DFT results

HISS run on Y2HfIr3 [P4/mmm] finished: density of states N(E) averaged over approximately E_F ± 0.4 eV = 0.293 states/eV per atom
r2SCAN run on Fe6BSi2 [No. 157], neutral vacancy on the Si sublattice (V(Si)), 27-atom supercell, referenced to the pure elements finished: E_f = 2.1 eV
r²SCAN+D3(BJ) run on HgCdTe2 [No. 14], two-dimensional crystal, 3 ML finished: electron affinity χ = 4.5 eV
PBEsol run on Ni12Pt2Si7 [No. 174], neutral vacancy on the Si sublattice (V(Si)) (site 1 of 3), periodic cell with 42 atoms finished: density of states N(E) averaged over approximately E_F ± 0.4 eV = 0.548 states/eV per atom
r2SCAN run on InRuZr, slab model of the (010) surface, t_film ≈ 12 Å, surface ∥ parent {001}_tet, Ga replacing the outermost In finished: density of states N(E) averaged over approximately E_F ± 0.2 eV = 0.779 states/eV per atom
r2SCAN run on Al2Co3Ti [No. 123] finished: density of states N(E) averaged over approximately E_F ± 0.4 eV = 0.402 states/eV per atom, spin polarization near the Fermi level = 55.72 %, largest local magnetic moment (spin contribution) = 0.776 μB
r2SCAN run on B2NP [No. 160], (11-20) surface plane, 7.3 Å thick finished: calculated lowest direct bandgap = 1.227 eV
M06-SX run on Pt5MoV4 [No. 123], Au incorporated on the Pt sublattice (Au(Pt)) (site 2 of 3), doped with 20% gold finished: density of states N(E) averaged over approximately E_F ± 0.4 eV = 0.380 states/eV per atom